First-principles data

Ni3Ru3WTi [Pmm2, #25]
functional: GGA-PBE
longest Ti bond length in the first coordination shell: 2.711 Å

SbBN2 [R3m, #160]
functional: MACE-MPA-0 (machine-learned potential)
lowest ω_opt(Γ) (< 0 if imaginary): 159.6 1/cm

CrMnB8 [C2/m], +2.4% uniaxial strain along [100]
functional: MACE-MPA-0 (machine-learned potential)
V/N: 7.5 A^3/atom

CuAu-I ordered Ga0.5In0.5As [P-4m2, #115], ε_biax = -1% in the (001) plane
functional: GGA-PBEsol
elastic strain energy: 1.484 meV per atom
average in-plane normal stress (+ tensile, − compressive): -0.919 GPa

CoIr7Sc4 [C2/m, #12], +2.4% [001] uniaxial strain, lateral dimensions fixed
functional: r²SCAN
remark: doubtful: it includes the strain energy of another functional's geometry
elastic strain energy: 2.611 meV per atom

cubic CdRbF3
functional: GGA-PBEsol
V/N: 17.2 A^3/atom

ordered W0.5Mo0.5 [Cmmm, #65], ε_biax = -1.2% in the (001) plane
functional: GGA-PBE
longest Mo bond length in the first coordination shell: 2.753 Å
strain along the (001) plane normal: 1.080 %

matlockite-type CaFCl, ε_biax = +3.6% in the (100) plane
functional: GGA-PBE
lowest ω_opt(Γ) (< 0 if imaginary): 104.6 1/cm
orientationally averaged electronic relative permittivity ε_r,∞: 2.948
directionally averaged long-wavelength refractive index: 1.717
experiment: unstrained CaFCl (rorisite, P4/nmm): refractive index = 1.635 (at 589 nm, along c)

Al3P2As [P3m1, #156], -3.6% biaxial (0001) strain at constant perpendicular cell length
functional: HSE06@PBE
calculated bandgap energy: 1.66 eV

TiV2NbO8 [Cmmm], -1.5% biaxial strain in the (001) plane
functional: GGA-PBE
total magnetic moment per atom: 0.25 Bohr magnetons per atom

Mg2CdZnO4 [P3m1]
functional: GGA-PBE
remark: doubtful
static ε_r: 8.7

AlBNP [Cm, #8]
functional: rev-vdW-DF2
V/N: 12.8 A^3/atom

NiCo2Si6 [I4/mmm, #139], ε_biax = -1% in the (001) plane
functional: GFN1-xTB (tight binding)
V/N: 13.9 A^3/atom

BeK4PAs [R3m, #160]
functional: GLLB-SC
CBM effective mass: 0.36 m_0

PbSn3Ge4Si4 [Cm, #8], uniaxial [010] strain of +1%
functional: revTPSS
N(E) within ~0.4 eV of E_F: 0.062 states/eV per atom

Li4Ni3AlO8 [R-3m]
functional: r²SCAN
highest spin magnetic moment among all atomic sites: 1.000 Bohr magnetons